DFT results

PBEsol predicts that Ag2CdGeSe2Te2 [C2] has a cell volume per atom of 28.3 Å^3/atom.